DFT results

BaMg9Ag2 [I41/amd], (312) surface by r²SCAN → surface energy 0.8 J/m2
hexagonal manganese monoarsenide by r²SCAN → density 6.21 g/cm³, energy above competing phases -66 meV/atom, cohesive energy 3.50 eV/atom, states at Fermi level 0.40 per eV per atom [expt.: density = 6.18 g/cm³]